Calculated properties

crystal & space group & case & theory & result \\
\hline
open-framework Si (Si24) & Cmcm & neutral Si vacancy (site 2 of 3), 36-atom cell, from the pure elements & r²SCAN & defect formation enthalpy ΔH$_{f}$ 4.2 eV \\
Ti$_{2}$SiGe(100) surface & C2/m & 6.5-Å-thick slab & PBEsol & avg. NN distance r$_{NN}$ 2.611 angstrom; separation of the film's two opposite outermost atomic planes 4.488 angstrom; min. internuclear distance 2.596 angstrom \\
niobium monophosphide(110) surface & I4$_{1}$md & 5.9-Å-thick slab & PET-MAD-S 1.6 (machine-learned potential) & γ$_{surf}$ 2.2 J m-2 \\
InGaAl2N4 & P-42m, #111 & Zn-on-Al substitution, doped with 12.5% zinc & PBE & length of lattice vector a 4.620 angstrom; lattice parameter c 4.597 angstrom; average nearest-neighbor distance at the 4-coordinate dopant site 2.062 angstrom; volume change per atom 1.010 % \\